DFT results

Crystal	Space group	System	Method	Ionization potential (IP) [eV]
wolframite-type ScNbO4	P2/c	(010) surface	r2SCAN meta-GGA	7.34
Rb2CaF4	I4/mmm	(001) surface	r²SCAN+rVV10	6.81
Ca3V2O8	C2/m	(20-1) surface	r2SCAN meta-GGA	5.51
InGeSe3	R-3	(0001) surface	r²SCAN+rVV10	6.13
(11-20) rhombohedral Ca3LiO6Os surface	R-3c	-	r2SCAN meta-GGA	3.10
kyanite (Al2O5Si)	-	(001) face	r2SCAN meta-GGA	7.46
(111) orthorhombic LaO3Y surface	Ibca	-	r2SCAN meta-GGA	5.08
(110) tetragonal BeGeP2 surface	I-42d	-	r2SCAN meta-GGA	5.64